## KLiPdCl6 (space group P312), biaxially strained by -2.4% in the (11-20) plane, cell otherwise fixed
r2SCAN results
lowest optical phonon at the zone centre (negative if imaginary): 45.10 cm⁻¹
mean electronic relative permittivity: 3.473
long-wavelength refractive index (mean over directions): 1.863

## Li3Nb3FeOs2Sn3 (space group Imm2)
MACE-MPA-0 (machine-learned potential) results
energy of formation: -0.24 eV per atom

## BaP3 (space group C2/m)
HSE06 results
calculated band gap: 1.20 eV

## CsBi2F7 (space group Cmmm), ε_[001] = +0.75%, uniaxial
SOGGA results
volume: 19.5 Å³ per atom

## Mn2FeAl3 (space group P4/mmm), shear strain of +2.25% between the [001] and [110] directions
PBEsol+SOC results
calculated band gap: 0.00 eV

## ZrPdIn2 (space group P4/mmm)
r2SCAN results
density of states within about 0.2 eV of the Fermi level: 0.382 states/eV per atom
mean Fermi velocity: 6.460 10⁵ m/s
Drude plasma energy (mean over directions): 4.923 eV
Drude plasma energy (in the basal plane): 4.771 eV
Drude plasma energy (along c): 5.216 eV
resistivity times mean free path, ρλ (mean over directions): 14.79 10⁻¹⁶ Ω m²

## Si5C (space group I-4m2), biaxially strained by +2.25% in the (001) plane, cell otherwise fixed
HSE06 results
remark: doubtful
calculated band gap: 0.28 eV

## scheelite ZrGeO4
HISS results
calculated smallest direct gap: 6.932 eV